Computed values

* trigonal CdZnS<sub>2</sub> (#156): MACE-MPA-0 (machine-learned potential) volume per atom 23.2 Å³/atom